1. amorphous HfO2 with 6.7 OH/nm², reaction [C6H6N]* + Hf(NO3)4 → NO3* + [C6H6N]Hf(NO3)3 at a full inhibitor layer of aniline (bound by aniline + OH* → C6H6N* + H2O; 4.2 per nm²), in-plane cell area 1.19 nm²: r2SCAN+rVV10 (remark: not checked against measurements; one patch of a glass that a learned potential made) reaction energy to the adsorbed products, relative to the separated reactants -0.92 eV, net reaction energy with reactants and products at infinite separation 0.78 eV
2. silicon (100)-(2×1) surface in which every dimer carries one NH2 group and one hydrogen atom (NH2 always on the same side of the row), reaction Si-H* + MoOCl4 → Si-Cl* + MoHOCl3, in-plane cell area 1.18 nm²: optB88-vdW//r2SCAN+rVV10 (remark: not checked against measurements) reaction energy to the adsorbed products, relative to the separated reactants -1.03 eV, net reaction energy with reactants and products at infinite separation -0.33 eV, energy required to desorb the gaseous product 0.70 eV
3. amorphous Si3N4 with 4.3 F and 4.3 NH per nm², reaction N-H* + Mo(PhEt)2 → N-Mo(PhEt)(PhEt·H)* (Mo(PhEt)2 = bis(ethylbenzene)molybdenum), 1.16 nm² cell: rev-vdW-DF2//r2SCAN+rVV10 (remark: not checked against measurements; a structure isn't fully relaxed; its edge-sharing tetrahedra may be unusually reactive; one patch of a glass that a learned potential made; the slab has a lower form) reaction energy to the adsorbed products, relative to the separated reactants 0.31 eV
4. clean (111) surface of copper, reaction [C6H6N]* + Ta(NMe2)5 → NMe2* + [C6H6N]Ta(NMe2)4 (Ta(NMe2)5 = pentakis(dimethylamido)tantalum) at a full inhibitor layer of aniline (bound by aniline → C6H6N* + ½ H2; 5.4 per nm²), less one molecule per cell,, in-plane cell area 1.48 nm²: rev-vdW-DF2//r2SCAN+rVV10 (remark: not checked against measurements; a surface atom is drawn up, over an unknown barrier) net reaction energy with reactants and products at infinite separation 1.63 eV
5. clean (110) surface of tungsten, reaction HfCp2Cl2 → Hf(C5H5)2Cl* + Cl* (HfCp2Cl2 = dichlorobis(cyclopentadienyl)hafnium) at a full inhibitor layer of butanethiol (bound by BuSH → C4H9S* + ½ H2; 6.1 per nm²), less one molecule per cell,, in-plane cell area 1.48 nm²: r2SCAN+rVV10 (remark: not checked against measurements; a product has no bond to the surface, and might desorb; the reference layer relaxed to a lower form) reaction energy to the adsorbed products, relative to the separated reactants 0.54 eV
6. clean (110) surface of molybdenum, reaction CH3O3S* + H2 → MeSO3H + H* at a full inhibitor layer of methanesulfonic acid (bound by MeSO3H → CH3SO3* + ½ H2; 5.9 per nm²), in-plane cell area 1.54 nm²: RPBE//r2SCAN+rVV10 (remark: r2SCAN+rVV10 missed its lab check on layers' densities and losses) reaction energy to the adsorbed products, relative to the separated reactants 0.08 eV, net reaction energy with reactants and products at infinite separation -0.18 eV, energy required to desorb the gaseous product -0.25 eV
7. amorphous Al2O3 bearing 7.2 fluorine atoms per square nanometer, reaction Ru(PhEt)(Et-chd) → Ru(PhEt)* + Et-chd (Ru(PhEt)(Et-chd) = (1-ethyl-1,4-cyclohexadiene)(ethylbenzene)ruthenium), in-plane cell area 1.11 nm²: ωB97M-V//r2SCAN+rVV10 (remark: not checked against measurements; one patch of a glass that a learned potential made; the slab has a lower form) reaction energy to the adsorbed products, relative to the separated reactants 0.21 eV, net reaction energy with reactants and products at infinite separation 0.76 eV, energy required to desorb the gaseous product 0.55 eV
8. bare WC(0001), ending in W, reaction C4H12NSi* → CH3* + C3H9NSi* at a full inhibitor layer of (dimethylamino)trimethylsilane (bound by SiMe3(NMe2) → SiC4H12N* + CH3*; 1.1 per nm²), 0.88 nm² cell: RPBE//r2SCAN+rVV10 (remark: r2SCAN+rVV10 missed its lab check on layers' densities and losses; the products may lie far above their lowest places) reaction energy to the adsorbed products 0.04 eV
9. a-WO3 surface (4.1 OH nm⁻²) representing the native oxide of tungsten, reaction C5H13O2Si* + H2 → C5H14O2Si + H* at a full inhibitor layer of trimethoxy(propyl)silane (bound by Si(nPr)(OMe)3 + H* → SiC5H13O2* + CH4O; 2.0 per nm²), in-plane cell area 1.46 nm²: optB88-vdW//r2SCAN+rVV10 (remark: r2SCAN+rVV10 missed its lab check on layers' densities and losses; one patch of a glass that a learned potential made) reaction energy to the adsorbed products, relative to the separated reactants 1.16 eV, net reaction energy with reactants and products at infinite separation 2.30 eV, energy required to desorb the gaseous product 1.14 eV
10. (0001) face of 4H-SiC with a single hydrogen atom on every outermost silicon, reaction Si-H* + Hf(MeCp)2Me(OMe) → Si-Hf(MeCp)2(OMe)* + CH4 (Hf(MeCp)2Me(OMe) = methoxo(methyl)bis(methylcyclopentadienyl)hafnium), in-plane cell area 0.98 nm²: rev-vdW-DF2//r2SCAN+rVV10 (remark: not checked against measurements; on the hexagonally stacked one of this polytype's two terraces) reaction energy to the adsorbed products, relative to the separated reactants 0.09 eV, net reaction energy with reactants and products at infinite separation 0.26 eV, energy required to desorb the gaseous product 0.17 eV
11. clean (111) surface of rhodium, reaction HfCl4 → HfCl3* + Cl* at a full inhibitor layer of (dimethylamino)trimethylsilane (bound by SiMe3(NMe2) → SiC5H14N* + ½ H2; 2.0 per nm²), in-plane cell area 0.99 nm²: rev-vdW-DF2//r2SCAN+rVV10 (remark: not checked against measurements; its electronic state is in doubt; r2SCAN+rVV10's magnetism here may be an artefact; the inhibitors move aside, over an unknown barrier) reaction energy to the adsorbed products, relative to the separated reactants -1.16 eV
12. amorphous TiO2 with 4.1 OH per nm², carrying the product of O-H* + Mo(NMe2)4 → O-Mo(NMe2)3* + HNMe2, reaction Mo(NMe2)3* + H2 → MoH(NMe2)2* + HNMe2, 1.46 nm² cell: r2SCAN+rVV10 (remark: not checked against measurements; its electronic state is in doubt; one patch of a glass that a learned potential made; the precursor's own reaction is doubtful) net reaction energy with reactants and products at infinite separation 1.62 eV, energy required to desorb the gaseous product 1.71 eV
13. amorphous MoO3 with 4.1 OH per nm² (a model of molybdenum's native oxide), carrying the product of Ru(chd)(CO)3 → Ru(chd)(CO)2* + CO, reaction Ru(chd)(CO)2* + H2 → Ru(chd)(CO)2(H2) (which leaves the surface), in-plane cell area 1.46 nm²: HSE06-D3(BJ)//r2SCAN+rVV10 (remark: not checked against measurements; its electronic state is in doubt; one patch of a glass that a learned potential made; the precursor's own reaction is doubtful) reaction energy to the adsorbed products, relative to the separated reactants -0.43 eV, net reaction energy with reactants and products at infinite separation 0.93 eV, energy required to desorb the gaseous product 1.36 eV
14. amorphous SiO2 with 4.1 OH/nm², reaction [C6H6O3P]* + Ru(tmm)(CO)3 → [C6H6O3P]Ru(tmm)(CO)2* + CO (Ru(tmm)(CO)3 = tricarbonyl(trimethylenemethane)ruthenium) at a full inhibitor layer of phenylphosphonic acid (bound by PhPO3H2 + OH* → PC6H6O3* + H2O; 3.4 per nm²), in-plane cell area 1.45 nm²: optB88-vdW//r2SCAN+rVV10 (remark: not checked against measurements; one patch of a glass that a learned potential made; the slab has a lower form) reaction energy to the adsorbed products, relative to the separated reactants 0.69 eV, net reaction energy with reactants and products at infinite separation 0.92 eV
15. bare cubic TaN(100), distorted, reaction Ru(EtCp)2 → Ru(EtCp)* + EtCp* (Ru(EtCp)2 = bis(ethylcyclopentadienyl)ruthenium), 1.54 nm² cell: RPBE//r2SCAN+rVV10 (remark: not checked against measurements; a structure isn't fully relaxed; its electronic state is in doubt; the ideal slab's distortion is peculiar to this cell) energy change from isolated reactants to adsorbed products, surface annealed 0.31 eV
16. hydroxylated monoclinic ZrO2(-111), with 4.5 bridging OH per nm², carrying the product of O-H* + Mo(NMe2)4 → O-Mo(NMe2)3* + HNMe2, reaction Mo(NMe2)3* + H2 → MoH(NMe2)2* + HNMe2 (with further changes of bonds), in-plane cell area 1.33 nm²: rev-vdW-DF2//r2SCAN+rVV10 (remark: not checked against measurements; a structure isn't fully relaxed; the precursor's own reaction is doubtful) reaction energy to the adsorbed products, relative to the separated reactants 0.26 eV
17. dimerized Ge(100)-(2×1) surface saturated with one H atom per dimer atom, reaction Ge-H* + MoOCl4 → Ge-Cl* + MoHOCl3, in-plane cell area 1.28 nm²: rev-vdW-DF2//r2SCAN+rVV10 (remark: not checked against measurements) reaction energy to the adsorbed products, relative to the separated reactants -0.42 eV, net reaction energy with reactants and products at infinite separation -0.09 eV, energy required to desorb the gaseous product 0.33 eV
18. Cu2O(100) with 5.6 bridging OH per nm² (a model of copper's native oxide), carrying the product of O-H* + RuCpEt(CO)2 → O-RuEt(CO)2* + CpH, reaction RuEt(CO)2* + H2 → RuH(CO)2* + C2H6, in-plane cell area 1.43 nm²: rev-vdW-DF2//r2SCAN+rVV10 (remark: not checked against measurements; its electronic state is in doubt; the path was followed in a higher electronic state; the precursor's own reaction is doubtful) reaction energy to the adsorbed products, relative to the separated reactants 0.30 eV, energy required to desorb the gaseous product 0.27 eV
19. bare Ru(0001), reaction Si(OH)(OtBu)3 → C12H27O4Si* + H* (by O-H scission; Si(OH)(OtBu)3 = tris(tert-butoxy)(hydroxy)silane) at a full inhibitor layer of (dimethylamino)trimethylsilane (bound by SiMe3(NMe2) → SiC5H14N* + ½ H2; 1.9 per nm²), less one molecule per cell,, 1.57 nm² cell: optB88-vdW//r2SCAN+rVV10 (remark: not checked against measurements) reaction energy to the adsorbed products, relative to the separated reactants -1.56 eV
20. Si0.5Ge0.5(100) with Si–Ge dimers each carrying OH on the Si and H on the Ge, the OH alternating sides along the row, reaction MoF6 → MoF6* (in which the surface's Si-Ge bond parts), in-plane cell area 1.22 nm²: optB88-vdW//r2SCAN+rVV10 (remark: not checked against measurements; one random arrangement of the alloy; other bonds change too; the path was followed in a higher electronic state) reaction energy to the adsorbed products, relative to the separated reactants -1.75 eV
21. amorphous Ta2O5 with 4.7 OH per nm², carrying the product of O-H* + Ru(cymene)(chd) → O-Ru(cymene)(chd·H)*, reaction Ru(cymene)(chd·H)* + H2 → Ru(chd·H)(H2)* + cymene (with the co-reactant's H-H bond parted), 1.27 nm² cell: HSE06-D3(BJ)//r2SCAN+rVV10 (remark: not checked against measurements; one patch of a glass that a learned potential made; the slab has a lower form) reaction energy to the adsorbed products, relative to the separated reactants -0.07 eV, net reaction energy with reactants and products at infinite separation 1.20 eV, energy required to desorb the gaseous product 1.27 eV
22. disordered RuO2 layer on Ru(0001), with 3.8 OH per nm² (a model of ruthenium's native oxide), carrying the product of O-H* + Ru(tmm)(CO)3 → O-Ru(CO)3(tmm·H)*, reaction Ru(CO)3(tmm·H)* + H2 → RuH(CO)3* + tmm·H2, in-plane cell area 1.57 nm²: rev-vdW-DF2//r2SCAN+rVV10 (remark: not checked against measurements; its electronic state is in doubt; one patch of a glass that a learned potential made) reaction energy to the adsorbed products, relative to the separated reactants -0.61 eV, net reaction energy with reactants and products at infinite separation 0.73 eV, reaction energy from the separated reactants to the separated products, with the surface annealed 0.25 eV, energy required to desorb the gaseous product 1.33 eV
23. pristine TiN(100), reaction [C6H6N]* + AlHMe2 → Me* + [C6H6N]AlHMe* (AlHMe2 = hydridodimethylaluminium) at a full inhibitor layer of aniline (bound by aniline → C6H6N* + ½ H2; 4.5 per nm²), less one molecule per cell,, in-plane cell area 1.78 nm²: rev-vdW-DF2//r2SCAN+rVV10 (remark: not checked against measurements; in the adsorbed product the ligand only bridges to the surface) reaction energy to the adsorbed products, relative to the separated reactants -1.16 eV
24. bare CoSi2(111), ending in a Si-Co-Si trilayer, reaction Hf(NMe2)4 → C8H23HfN4* + H* (by C-H scission; Hf(NMe2)4 = tetrakis(dimethylamido)hafnium) at a full inhibitor layer of aniline (bound by aniline → C6H6N* + H*; 3.6 per nm²), less one molecule per cell,, 1.10 nm² cell: r2SCAN+rVV10 (remark: not checked against measurements) reaction energy to the adsorbed products, relative to the separated reactants -0.51 eV
25. La2O3(0001) (hexagonal, hydroxylated, 10.0 OH/nm²), reaction [C6H6N]* + MoCl5 → Cl* + [C6H6N]MoCl4 at a full inhibitor layer of aniline (bound by aniline + OH* → C6H6N* + H2O; 3.3 per nm²), in-plane cell area 1.20 nm²: rev-vdW-DF2//r2SCAN+rVV10 (remark: not checked against measurements; other bonds change too; the slab has a lower form; the surface has many forms, and lower ones may exist) reaction energy to the adsorbed products, relative to the separated reactants -2.83 eV, net reaction energy with reactants and products at infinite separation -1.91 eV
26. pristine C54-TiSi2(001), reaction C4H10O3P* + H2 → BuPO3H2 + H* at a full inhibitor layer of butylphosphonic acid (bound by BuPO3H2 → PC4H10O3* + H*; 3.8 per nm²), in-plane cell area 1.57 nm²: r2SCAN+rVV10 (remark: this method missed its lab check on layers' densities and losses; the slab has a lower form) reaction energy to the adsorbed products, relative to the separated reactants 0.68 eV, net reaction energy with reactants and products at infinite separation 3.71 eV, reaction energy from the separated reactants to the separated products, with the surface annealed 3.11 eV, energy required to desorb the gaseous product 3.04 eV